DFT results

| formula | space group | system | method | remark | result |
|---|---|---|---|---|---|
| GeSSe | - | two-dimensional crystal, strained -1.5% along both in-plane axes | HSE06 | doubtful: the k-mesh, or the interpolation on it, may be too coarse | calculated band gap 0.4 eV |
| Cu2AuAg | Pmm2, #25 | - | rSCAN | - | average DOS within approximately ±0.2 eV of the Fermi level 0.265 states/eV per atom |
| ScGaN2 | R-3m | - | PBEsol | - | relative energy E_rel (reference: P-3m1 ordering) 10.36 meV atom⁻¹ |
| La2FeAlO6 | P4/mmm, #123 | P = 8 GPa | PBEsol | - | average DOS within approximately ±0.2 eV of the Fermi level 0.244 states/eV per atom; spin polarisation in the vicinity of the Fermi level -57.54 % |
| RuFeSi4 | R-3m, #166 | - | PET-OMat-S (machine-learned potential) | - | min. optical phonon freq. at Γ (imag. as negative) 117.1 1/cm |
| SiGe | R-3m | - | GFN1-xTB (tight binding) | - | min. optical phonon freq. at Γ (imag. as negative) 64.64 1/cm |
| VWS2Se2 | P3m1, #156 | - | LDA | - | average DOS within approximately ±0.2 eV of the Fermi level 0.557 states/eV per atom; largest on-site spin moment 0.000 μB |
| LaYAlGaO6 | R3, #146 | - | r2SCAN | doubtful | hole eff. mass (directional harmonic avg.) 1.713 m_e |